DFT results

r2SCAN meta-GGA run on LaAuIn3 (space group I4mm) finished: shear modulus = 29.1 GPa, Young's modulus = 76.9 GPa, Poisson ratio = 0.32, density = 8.87 g/cm³, hydrostatic bulk modulus = 71.6 GPa, universal anisotropy index = 0.21
r2SCAN meta-GGA run on Ag2Au3Zn2 (space group C2/m) finished: states at the Fermi level per eV per atom of its element (Ag 4d) = 0.039, states at the Fermi level per eV per atom of its element (Au 5d) = 0.060, states at the Fermi level per eV per atom of its element (Zn 3d) = 0.005
r2SCAN meta-GGA run on SrPd4As3 (space group P4/mmm) finished: absorption of a small sphere in water (400 to 700 nm) = 22 μm²/μm³, absorption of a small sphere in water (700 to 1350 nm) = 8.9 μm²/μm³
r2SCAN+rVV10 run on FrNpTe2 (space group P63/mmc) finished: electron density of states mass = 0.65 m_e, effective density of conduction states at 300 K = 1.3e+19 per cm³, distance to the next conduction band of its spin = 0.17 eV, distance to the conduction bottom of the other spin = 0.42 eV, hole mass = 0.78 m_e, hole density of states mass = 0.58 m_e
r2SCAN meta-GGA run on Ca3Rh2Ag (space group P4/mmm) finished: interband ε2 (0.5 eV) = 50, interband ε2 (0.75 eV) = 61, interband ε2 (1 eV) = 38, interband ε2 (1.25 eV) = 23, interband ε2 (1.5 eV) = 19, interband ε2 (2 eV) = 10
r2SCAN+U run on FeGa(BO3)2 (space group R-3) finished: electrons per atom (filled shells, B 2p) = 1.0, band centre from the valence band top (filled shells, B 2p) = -4.81 eV, electrons per atom (filled shells, O 2p) = 5.0, band centre from the valence band top (filled shells, O 2p) = -3.17 eV
r2SCAN+rVV10 run on Ba2PdAgSb2 (space group P-6m2) finished: mean Bader charge (Ba) = 1.33 e, mean Bader charge (Pd) = -0.71 e, mean Bader charge (Ag) = -0.38 e, mean Bader charge (Sb) = -0.79 e
r2SCAN meta-GGA run on CaNiSb (space group I41md) finished: mean interband ε2 from 800 to 2500 nm = 16
r2SCAN+rVV10 shifted to the HSE06 gap run on AgMn(IO3)4 (space group P-1) finished: refractive index at 589 nm (at 51° from a) = 2.06, refractive index at 589 nm (at 39° from b) = 2.16, refractive index at 589 nm (at 9° from c) = 2.18
r2SCAN meta-GGA run on Ce2Ac3UN6 (space group C2/m) finished: states at the Fermi level per eV per atom of its element (Ce 5d) = 0.19, states at the Fermi level per eV per atom of its element (Ce 4f) = 0.75, states at the Fermi level per eV per atom of its element (Ac 6d) = 0.30, states at the Fermi level per eV per atom of its element (Ac 5f) = 0.040, states at the Fermi level per eV per atom of its element (U 6d) = 0.047, states at the Fermi level per eV per atom of its element (U 5f) = 0.47
r2SCAN meta-GGA run on Sr3Cu8Sn4 (space group P63mc) finished: nearest neighbours (Cu–Cu) = 2.49 Å, nearest neighbours (Cu–Sn) = 2.71 Å, nearest neighbours (Sr–Cu) = 3.26 Å
r2SCAN+rVV10 run on C18H17F3N2 (space group P-1) finished: electron density of states mass = 18 m_e, effective density of conduction states at 300 K = 1.9e+21 per cm³, distance to the next conduction band = 0.00 eV, hole mass = 20 m_e, hole density of states mass = 8.6 m_e, effective density of valence states at 300 K = 6.3e+20 per cm³
r2SCAN+U shifted to the HSE06 gap run on MgNiSnO4 (space group Imma) finished: refractive index at long wavelengths = 1.87, electronic permittivity = 3.49, refractive index at 589 nm = 1.90, birefringence at long wavelengths = 0.029, birefringence at 589 nm = 0.030, Abbe number = 37
r2SCAN meta-GGA run on FeNi8Pt2 (space group C2/m) finished: magnetisation = 0.88 T, spin polarisation at Fermi level = -65 %
r2SCAN+U run on PuBrCl2 (space group Cc) finished: nearest neighbours (Pu–Cl) = 2.72 Å, nearest neighbours (Pu–Br) = 2.89 Å
r2SCAN meta-GGA run on TaRh6Pt2 (space group C2/m) finished: interband ε2 (3 eV) = 21, interband ε2 (5 eV) = 6.7
r2SCAN meta-GGA run on Pd4AlSb (space group Pnma), 121Sb Mössbauer spectroscopy finished: isomer shift against InSb (Sb) = 0.93 mm/s, quadrupole coupling (Sb) = -5.27 mm/s, field gradient Vzz (Sb) = 12.0 ×10²¹ V/m², field gradient's asymmetry (Sb) = 0.44
r2SCAN+rVV10 run on Y2HgI2 (space group R-3m) finished: nearest neighbours (Y–Hg) = 3.02 Å, nearest neighbours (Y–I) = 3.12 Å
r2SCAN meta-GGA run on BaAu5Ga3 (space group Cmcm) finished: computed band gap with spin-orbit coupling = 0.00 eV
r2SCAN meta-GGA run on Mn2CrVSe6 (space group R3) finished: nearest neighbours (V–Se) = 2.53 Å, nearest neighbours (Cr–Se) = 2.54 Å, nearest neighbours (Mn–Se) = 2.55 Å
r2SCAN+U+rVV10 run on TaVBr6 (space group P-31m) finished: mean Bader basin volume (Ta) = 13.1 Å³, mean Bader basin volume (V) = 11.4 Å³, mean Bader basin volume (Br) = 34.1 Å³
r2SCAN meta-GGA run on HfCrAl (space group Amm2) finished: volume = 17 Å³/atom
r2SCAN+rVV10 run on C10H26Cl2MgN6O8 (space group P-1) finished: nearest neighbours (H–Cl) = 2.14 Å
r2SCAN meta-GGA run on VRu2Rh (space group P4/mmm) finished: bulk modulus = 295 GPa
r2SCAN meta-GGA run on La2Pd3InGa4 (space group P-4m2) finished: permittivity at 633 nm (ε1) = -4.6, permittivity at 633 nm (ε2) = 16
r2SCAN meta-GGA run on Fr3PoF8 (space group I-42m) finished: net spin moment (with spin-orbit coupling) = 0.99 μB per formula unit
r2SCAN meta-GGA run on Ce2PtP2O (space group C2/m) finished: states at Fermi level with spin-orbit coupling = 1.00 per eV per atom
r2SCAN+U run on CrVO4 (space group C2/m) finished: net moment = 0.5 μB/atom
HSE06 hybrid DFT run on CsCdVCl6 (space group C2) finished: sizes of the largest moments within atomic spheres (V) = 1.75 μB
r2SCAN meta-GGA run on La2Cu5Si3 (space group Ibam) finished: unscreened plasma energy of free electrons = 3.37 eV, least unscreened plasma energy over polarisations = 3.25 eV, lowest plasmon = 14.31 eV, plasmonic quality −ε1/ε2 at 633 nm = 0.25, sunlight absorbed by an opaque piece = 42 %, daylight through a 10 nm film = 40 %
r2SCAN meta-GGA run on VCrSi4 (space group C2/m) finished: energy of formation = -0.3 eV/atom
r2SCAN meta-GGA run on NbFePd6 (space group P4/mmm) finished: density = 11 g/cm³